Simulation summary

Ir(CH2CHCH2)3* + H* -> Ir(CH2CHCH2)2* + CH3CHCH2* on Ir (100) by r²SCAN+rVV10//rev-vdW-DF2 (remark: the same calculation in rev-vdW-DF2 missed its lab check; only an estimate, as no saddle converged) → activation barrier from reactants adsorbed at infinite separation 0.45 eV
hydrogenation of the surface acac ligand to Hacac* by H2O2*, leaving OOH*, on Pt(111), Hacac: acetylacetone (enol), acac: acetylacetonate by r²SCAN+rVV10//rev-vdW-DF2 (remark: the same calculation in rev-vdW-DF2 missed its lab check; a lower minimum lies just before the saddle; the top lies below the separated reactants or products) → activation barrier from reactants adsorbed at infinite separation -0.18 eV
the reaction Mo(CH2CHCH2)Cp(CO)2* + H* → Mo(CH2CHCH2)(CO)2* + CpH* on Mo(321) by r²SCAN+rVV10//rev-vdW-DF2 (remark: the same calculation in rev-vdW-DF2 missed its lab check; an adsorbate's ring lies on the surface, and has nearly left its metal; the barrier may be far too high, as the path may not begin at the reactant's lowest pose; only an estimate, as no saddle converged) → activation barrier from reactants adsorbed at infinite separation 1.38 eV
reaction Ru(C6H6)(chd)* + O* → Ru(cyclo[CCHCHCHCHCH])(chd)* + OH* on Ru(0001) precovered with 7.5 O per nm², 1.59 nm² cell, chd: 1,3-cyclohexadiene by rev-vdW-DF2 (remark: this method missed its lab check on clean surfaces' barriers; a lower path, on which other bonds change too, may exist) → activation barrier from reactants adsorbed at infinite separation 1.57 eV
c-[C(CHCH3)CH(O)CHCHCH]* + O* → c-[C(CHCH2)CH(O)CHCHCH]* + OH* on Rh(100) by r²SCAN+rVV10//rev-vdW-DF2 (remark: the same calculation in rev-vdW-DF2 missed its lab check) → activation barrier from reactants adsorbed at infinite separation 1.07 eV
Langmuir–Hinshelwood step Ni(tmeda)(C2H5)Cl* + H* → Ni(tmeda)Cl* + C2H6* on Ni(111), tmeda: tetramethylethylenediamine by rev-vdW-DF2 (remark: this method missed its lab check; the barrier may be far too high, as the path may not begin at the reactant's lowest pose; only an estimate, as no saddle converged; further bonds break past the saddle) → activation barrier from reactants adsorbed at infinite separation 0.50 eV
surface step SiH4* + Cl* → SiH3* + HCl* on Si-terminated tetragonal MoSi2(112) with 4.8 Cl per nm² already adsorbed, cell cross-section 1.24 nm^2 by optB88-vdW//rev-vdW-DF2 (remark: the same calculation in rev-vdW-DF2 missed its lab check on clean surfaces' barriers; the surface itself rearranges; the layer rearranges into a higher form than its reference, and a lower one may exist) → activation barrier from reactants adsorbed at infinite separation 1.50 eV, ETS − E(separately adsorbed products) 0.86 eV, ΔETS relative to the clean surface (gas-phase reference for both) 0.49 eV